First-principles data

r2SCAN-L gives a sheet of SnPtS3Se (space group Cm) (2 layers) (remark: doubtful) an E_vac − E_CBM of 4.85 eV.
DFT-LDA gives a cadmium atom occupying an aluminum lattice site (site 2 of 3) in triclinic InGaAl3P5 (space group P1) (sublattice concentration 1/12) (remark: doubtful: it includes the strain energy of another functional's geometry) a substitution energy E_sub of 1.97 eV.
rVV10 gives a neutral zirconium vacancy in cubic HfZrAl4 (space group F-43m) (vs. pure elements, 24 atoms/cell) (remark: doubtful: it includes the strain energy of another functional's geometry) a formation energy E_f of 2.94 eV.
r2SCAN meta-GGA predicts that a (110)-oriented tetragonal FeCo2Pt3Ni2 surface (space group P4mm) (9.4-Å-thick slab) has an electron work function of 4.95 eV.
r2SCAN meta-GGA gives a neutral sulfur vacancy (site 2 of 4) in triclinic ScBiS2 (space group P1) (32-atom supercell) an average outward movement of the atoms coordinating the defect site of 0.170 Å.
HSE06 hybrid DFT predicts that a (110)-oriented tetragonal Hf5Ru4Co surface (space group P4/mmm) (6.8-Å-thick slab) has a computed energy gap of 0.00 eV.
rVV10 predicts that a two-dimensional structure of monoclinic uranyl metaborate (space group C2) (2-layer stack) has a valence band maximum below the vacuum level of 8.17 eV.
MACE-MPA-0 (machine-learned potential) gives the (100) surface of ZnP2 (space group Pna21) (4.6 Å film) a surface energy γ of 0.57 J/m2.
BLYP predicts that a (100)-oriented tetragonal La4InTe3 surface (space group I4/mmm) (9.6-Å-thick slab) has an electron work function of 2.45 eV.
MACE-MPA-0 (machine-learned potential) predicts that trigonal NiAuSnBi (space group P3m1) has a C44 of 34.59 GPa, a Poisson's ratio (Hill) of 0.346, a longitudinal acoustic velocity (polycrystalline average) of 3.294 km/s, a polycrystalline transverse sound velocity of 1.597 km/s and a θD from elastic constants of 191.2 K.
DFT-LDA gives triclinic Pd5S (space group P-1) a computed energy gap of 0.00 eV.
DFT (PBEsol) gives a (010)-oriented monoclinic PdAuBi4 surface (space group P2_1/c) (6.8-Å-thick slab) an electron work function of 4.18 eV.
AM05 gives monoclinic Rh2CuAl3 (space group P2/m) (remark: doubtful: the cells may differ in a second way, such as a distortion that only some of them made, so their differences needn't come from the stated change) a near-Fermi-level density of states (DOS, window half-width ≈ 0.4 eV) of 0.390 states/eV per atom.
SCAN+rVV10 gives K2Rb2CdP2 (space group R3m) an alloy formation enthalpy from the R-3m parent compounds Rb4CdP2 and K4CdP2 of 6.917 meV/atom.
optB86b-vdW gives tetragonal Mg2CdZnO4 (space group I-42m) a me* of 0.24 m0.
DFT (PBEsol) gives neutral hydrogen at an interstitial site in tetragonal YScAs2O8 (space group I-4m2) (36-atom supercell) a computed largest Eg near the Fermi energy of 1.975 eV and a computed HOMO-LUMO gap of 0.404 eV.